DFT results

Within harmonic transition-state theory on r2SCAN+rVV10//rev-vdW-DF2, the surface step AlH(CH3)2I* + Cu* → AlH(CH3)I* + Cu(CH3)* on the Al/Cu-terminated (101) surface of θ-CuAl2 (remark: the same calculation in rev-vdW-DF2 missed its lab check on barriers; a bond is so stretched that an adsorbate may be little more than its pieces; the barrier may be far too high, as the path may not begin at the reactant's lowest pose; only an estimate, as no saddle converged; further bonds break past the saddle) is found to have a log₁₀(k1/s⁻¹), forward step, per site with θ = 1 for each adsorbed reactant, T = 200 °C of -1.9, a log₁₀(k1/s⁻¹), forward step, per site with θ = 1 for each adsorbed reactant, T = 300 °C of 0.5 and a log₁₀(k1/s⁻¹), forward step, per site with θ = 1 for each adsorbed reactant, T = 400 °C of 2.3.

Within harmonic transition-state theory on r2SCAN+rVV10//rev-vdW-DF2, (CH3)2NNH2* → CH3N(CH2)NH2* + H* on Ir(111) with 2.5 nm⁻² of preadsorbed N,N'-dimethylacetamidinate (1.61 nm² cell, Me-amd: N,N'-dimethylacetamidinate) (remark: the same calculation in rev-vdW-DF2 missed its lab check on clean surfaces' barriers; may be too fast, as any rise to the separated fragments isn't counted) is found to have a log10 of the forward rate coefficient in s⁻¹ at 200 °C of 6.2, a log10 of the forward rate coefficient in s⁻¹ at 300 °C of 7.3 and a log10 of the forward rate coefficient in s⁻¹ at 400 °C of 8.1.